Crystal & Symmetry & System & Functional & Remark & Result \\
\hline
HfZr$_7$Si$_{10}$Se$_2$ & Amm2 & - & r2SCAN & - & formation energy per atom -0.9 eV atom⁻¹ \\
Nb$_{10}$Ge$_7$ & P$\bar{3}$1m & - & r2SCAN & - & atomic volume 17 Å³ per atom \\
Ba2ThTaO6 & I4/m & (101)-oriented surface & r2SCAN & perhaps lowered by a distortion & surface energy 0.8 J/m2 \\
W$_8$CoAl & Cmmm & element: Al & r2SCAN & - & surface energy γ of the lowest-energy face in its most stable termination 2.01 J/m2; work function of the most stable termination of the lowest-energy surface 4.47 eV; top-view Al coverage of the most stable facet 64 % \\
Cs3SbO & P-4m2 & (111) surface & r2SCAN & perhaps lowered by a distortion & surface energy 0.2 J/m2 \\
IrOsSbTeS$_2$ & Pca2$_1$ & neutral Te vacancy, Te-rich growth conditions & r2SCAN+rVV10 & - & formation enthalpy 4.5 eV \\
Fe$_3$Co & P4/mmm & - & r2SCAN & - & atomic volume 12 Å³ per atom \\
Cu$_4$TeSe$_5$ & Pmmn & - & r2SCAN & - & atomic volume 21 Å³ per atom \\
CdBeTe$_2$ & I$\bar{4}$2d & - & r2SCAN+rVV10 & - & modulus of rigidity 24 GPa; modulus of elasticity 63 GPa \\
CdInAlGeP$_4$ & I$\bar{4}$ & - & r2SCAN & - & formation energy per atom -0.4 eV atom⁻¹ \\
In$_2$AlN$_3$ & Cmc2$_1$ & - & r2SCAN+rVV10 & - & modulus of rigidity 77 GPa; modulus of elasticity 199 GPa \\
NiSi$_2$ & Fm$\bar{3}$m & - & LDA & - & magnetic moment 0.0 μB/atom \\
Sc$_9$Ti$_2$Ta$_2$C$_{11}$ & P$\bar{1}$ & - & r2SCAN & - & mass density 5.17 g/cm^3; D(E$_F$) 0.244 per eV per atom \\
La3NiInS7 & P63 & - & r2SCAN & - & magnetic moment 0.0 μB/atom \\
TiV$_2$Tc$_2$Co & P$\bar{3}$m1 & - & r2SCAN & - & bulk modulus B$_0$ 228 GPa \\
Hf$_2$Ti$_7$VN$_{10}$ & Pm & spin-restricted & r2SCAN & - & atomic volume 10 Å³ per atom \\
Mg$_2$SnSiP$_4$ & I$\bar{4}$ & (100) surface & r2SCAN & - & surface energy 1.1 J/m2 \\
TmZrGa$_4$ & I$\bar{4}$m2 & (118) surface & r2SCAN & - & work function φ 3.9 eV \\
Fe5ZnB2 & I4/mcm & - & r2SCAN & - & maximum atomic magnetic moment μ$_{max}$ 2.49 Bohr magnetons; magnetization 1.68 T; magnitude of the spin polarisation of the Fermi-level density of states 6 %; ferromagnetic stabilization energy relative to the lowest competing magnetic order 107 meV per magnetic atom \\
Zr2GeAs & Cmcm & (010) surface & r2SCAN & - & surface energy 0.6 J/m2 \\
KMn$_2$N$_2$ & I4/mmm & - & r2SCAN & - & formation energy per atom -0.4 eV atom⁻¹ \\
NiGaGe & F$\bar{4}$3m & - & r2SCAN & - & modulus of rigidity 43 GPa; modulus of elasticity 116 GPa \\
SrWN$_2$ & P6$_3$/mmc & (10$\bar{1}$3) surface & r2SCAN & - & surface energy 1.2 J/m2 \\
NaGaSe$_2$ & I$\bar{4}$2d & - & HSE06 & - & calculated smallest direct gap 2.81 eV; calculated E$_{gap}$ with SO coupling 2.76 eV \\
Nb$_2$PSe$_2$ & R$\bar{3}$m & (0001) surface & r2SCAN & - & surface energy 0.0 J/m2 \\
CaBe2Sb2 & P-3m1 & - & HSE06 & - & calculated smallest direct gap 1.61 eV; calculated E$_{gap}$ with SO coupling 0.50 eV \\
Mg$_2$HfIr$_2$ & I4/mmm & - & r2SCAN & - & mass density 12.04 g/cm^3; E$_{coh}$ per atom 5.54 eV atom⁻¹; D(E$_F$) 0.18 per eV per atom \\
Ti$_5$Pt$_2$B$_8$ & P$\bar{3}$m1 & - & r2SCAN & - & mass density 7.92 g/cm^3; energy relative to the most stable decomposition products 78 meV atom⁻¹; E$_{coh}$ per atom 6.63 eV atom⁻¹; D(E$_F$) 0.19 per eV per atom \\
Y$_3$AgF$_{10}$ & Fm$\bar{3}$m & - & r2SCAN & - & mass density 4.96 g/cm^3; energy relative to the most stable decomposition products 36 meV atom⁻¹; E$_{coh}$ per atom 5.69 eV atom⁻¹ \\
HfZrO$_4$ & P2/c & - & r2SCAN & - & atomic volume 12 Å³ per atom \\
EuB2O4 & R-3 & (0001) surface & r2SCAN & - & surface energy 0.4 J/m2 \\
LiRhAl$_2$ & Cmme & (001) surface & r2SCAN & - & surface energy 1.2 J/m2 \\